H atom in an interstitial position near the boundary between monoclinic HfO2(001) and amorphous SiO2, z = 6.3 Å into a-SiO2 (z = 0 at interface 1), nearest bonded atoms 1 O at q = +1 and 1 Si at q = -1 by r2SCAN meta-GGA (remark: one site in one model; its depth differs with its charge; the same calculation in HSE06 missed its lab check) => (+1/-1) charge transition level above the VBM of monoclinic HfO2 3.11 eV